Simulation summary

Bi1 Pd2 Rh1 in P4/mmm by r2SCAN => DOS(EF) 0.34 per eV per atom
SrNi2GeP in I4mm by r2SCAN => DOS(EF) 0.58 per eV per atom
H2 I7 Mn2 in P1 by r2SCAN+U+rVV10 => DOS(EF) 0.18 per eV per atom
O6 Sb1 Sc1 Ta1 in P42nm by r2SCAN => DOS(EF) 0.16 per eV per atom
La2CrN3 in Immm by r2SCAN => DOS(EF) 0.22 per eV per atom
Ge3 La2 Mn1 Pt4 in P-4m2 by r2SCAN => DOS(EF) 0.43 per eV per atom
Ba3 Ca4 Sr2 in C2/m by r2SCAN => DOS(EF) 0.84 per eV per atom
NbCoIrGa in I-4m2 by r2SCAN => DOS(EF) 0.24 per eV per atom
Ir3Ge7-type Mo3Sb7 by r2SCAN => DOS(EF) 0.90 per eV per atom
Ag4 Ca2 Zn5 in Fmmm by r2SCAN => DOS(EF) 0.44 per eV per atom
Y2Ir3ZnGe4 in P-4m2 by r2SCAN => DOS(EF) 0.46 per eV per atom
YZrSb2 in R-3m by r2SCAN+rVV10 => DOS(EF) 0.56 per eV per atom
As2 Ca4 Sb1 in I-42d by r2SCAN+rVV10 => DOS(EF) 0.70 per eV per atom
Pa1 Po3 Rb1 in P63/mmc by r2SCAN+rVV10 => DOS(EF) 0.17 per eV per atom
Ge1 Pd6 Sr2 in C2/m by r2SCAN => DOS(EF) 0.25 per eV per atom
Bi4 Sc5 Sn1 in I4/m by r2SCAN+rVV10 => DOS(EF) 0.25 per eV per atom